First-principles data

* SnV3S5Te3 (space group P3m1): rev-vdW-DF2 E_form -0.58 eV atom⁻¹
* Mg₂Co₂Ga₃ (space group No. 12): PET-OMat-S (machine-learned potential) (remark: without LO-TO splitting) ω_max(Γ) 297 1/cm
* SrCa₂N₂ (space group No. 164): HSEsol calculated E_g 2.66 eV
* Zr₂CoPtSi₂ (space group No. 12): PET-OMat-S (machine-learned potential) V/N 15.7 Å3/atom
* BaMn₄InO₇ (space group No. 216): GGA-PBEsol DOS within ~0.4 eV of E_F 0.322 states/eV per atom, spin polarization around the Fermi energy 86.06 %, highest spin magnetic moment among all atomic sites 3.288 μ_B
* Y₇In₂Se₃ (space group No. 12), +1.5% biaxial strain in the (001) plane: GGA-PBEsol V/N 26.5 Å3/atom
* Ta2W5 (space group R-3m): OFR2 V/N 16.2 Å3/atom
* BiCo2F9 (space group P321): r²SCAN spin polarization around the Fermi energy -96.50 %, highest spin magnetic moment among all atomic sites 3.222 μ_B
* CuNi₅Mn₂ (space group No. 139): rev-vdW-DF2+SOC net magnetic moment μ 1.10 μB/atom
* RbLiHgTe2 (space group I-4m2): r²SCAN calculated E_g (direct) 1.020 eV
* Hf₃TiS₄Se₄ (space group No. 164): vdW-DF-cx (remark: doubtful: it includes the strain energy of another functional's geometry) E_form -1.59 eV atom⁻¹
* CoIn₂S₄ (space group No. 82): HSE calculated E_g 2.37 eV
* C₂₀H₈O₂ (space group No. 14): r2SCAN+D3(BJ) V/N 9.5 Å3/atom
* Na₂BePbP₂ (space group No. 156), -2% biaxial strain in the (0001) plane: HSE calculated E_g 0.63 eV
* Ag7Pb3 (space group C2/m): GGA-PBEsol lowest optical-branch frequency at the BZ center (negative for an imaginary mode) 34.88 1/cm
* BaAuZn (space group No. 63): PET-OMAD-S (machine-learned potential) compression modulus 44 GPa